[DFT (LDA)] NiAu2Zn2(001) surface [C2/m, no. 12], 15.9-Å-thick slab: WF = 4.54 eV
[DFT-r2SCAN] half-Heusler ZrIrAs(110) surface, 8.6-Å-thick slab: WF = 3.89 eV
[DFT-PBEsol] LaY4Al2, (11-20)-oriented film, thickness ≈ 8 Å, indices referred to the ordered cell: WF = 3.40 eV
[vdW-DF3-opt2] CaZnGe(11-20) surface [P-6m2, no. 187], 4.2-Å-thick slab: WF = 3.56 eV
[DFT-r2SCAN] MnCo5Zn2(100) surface [I4/mmm, no. 139], 8.0-Å-thick slab: WF = 4.65 eV
[DFT-r2SCAN] La3Pd6Zn2Al(10-10) surface [P-3m1, no. 164], 14.7-Å-thick slab: WF = 3.89 eV
[DFT-HSE06] Sc5PtAu4(110) surface [P4/mmm, no. 123], 9.4-Å-thick slab: WF = 3.70 eV
[DFT (LDA)] Cu2SnTe3(100) surface [Imm2, no. 44], 6.5-Å-thick slab: WF = 5.00 eV
[BEEF-vdW] CoNiZn2(110) surface [Fm-3m, no. 225], 8.0-Å-thick slab: WF = 4.67 eV
[DFT (LDA)] Cu2SnCl6, neutral Sn vacancy in a sheet, 36-atom cell: WF = 6.66 eV
[r2SCAN+SOC] VMo4Si3(101) surface [I4/mcm, no. 140], 10.7-Å-thick slab: WF = 4.34 eV
[DFT-PBEsol] Ti2Rh3(001) surface [I4/mmm, no. 139], 22.4-Å-thick slab: WF = 4.41 eV
[r2SCAN+SOC] Y3Au2Ga(110) surface [P4/mmm, no. 123], 5.0-Å-thick slab: WF = 3.40 eV
[MS-PBEl] TiMoC(11-20) surface [R3m, no. 160], 6.0-Å-thick slab: WF = 3.21 eV
[DFT-PBEsol] WTi2VC4(11-20) surface [R3m, no. 160], 4.5-Å-thick slab: WF = 4.27 eV
[DFT-r2SCAN] Mn3Ge(10-11) surface [P63/mmc, no. 194], 9.0-Å-thick slab (remark: doubtful): WF = 3.93 eV
[DFT-PBEsol] Ti2MnFe(110) surface [Fm-3m, no. 225], 6.2-Å-thick slab: WF = 4.62 eV
[DFT-r2SCAN] Y2AuAg3(110) surface [P4mm, no. 99], 5.2-Å-thick slab: WF = 3.37 eV
[DFT-r2SCAN] BaPd2Ga(10-10) surface [P63/mmc, no. 194], 7.6-Å-thick slab: WF = 3.04 eV
[DFT-r2SCAN] Y3Co2, (0001)-oriented film, ~12 Å thick: WF = 2.53 eV
[WC] Nb2VMo(110) surface [F-43m, no. 216], 4.5-Å-thick slab: WF = 4.03 eV
[r2SCAN+rVV10] ZrPdIn2 [Cmcm], (001) surface, 10.4 Å film: WF = 4.22 eV
[GAM] Ca4Ag2ZnGa [R-3m], (11-20) surface, 10.3 Å film: WF = 2.94 eV
[r2SCAN+SOC] Ta5Mo2(001) surface [C2/m, no. 12], 21.5-Å-thick slab: WF = 3.76 eV